formula & symmetry & functional & bulk modulus B$_0$ [GPa] & measured \\
\hline
lithium chromate & R$\bar{3}$ & r2SCAN+U & 50 & - \\
V$_{13}$S$_{24}$ (vanadium sulfide) & C2/m & r²SCAN & 20 & - \\
HgZnGa$_3$As$_3$Se$_2$ & Pca2$_1$ & r2SCAN+rVV10 & 67 & - \\
LiSrLaTeO$_6$ & Pc & r²SCAN & 88 & - \\
MgAl3B3O10 & P-1 & r²SCAN & 230 & - \\
ordered In$_{0.5}$Ga$_{0.25}$Al$_{0.25}$As & P222$_1$ & r²SCAN & 65 & - \\
HgBe$_3$Te$_4$ (mercury beryllium telluride) & P6$_3$mc & r²SCAN & 53 & - \\
NiTa$_{24}$S$_{49}$ (nickel tantalum sulfide) & Cm & r²SCAN & 39 & - \\
Sc$_{12}$Co$_2$IrInSi$_2$ & Immm & r²SCAN & 82 & - \\
YTh$_3$C$_4$ (yttrium thorium carbide) & R$\bar{3}$m & r²SCAN & 135 & - \\
ordered Ba$_{0.75}$Sr$_{0.25}$ThO$_3$ & R3c & r²SCAN & 112 & - \\
h-boron nitride & - & r2SCAN+rVV10 & 145 & bulk modulus 36.5 GPa (hexagonal) \\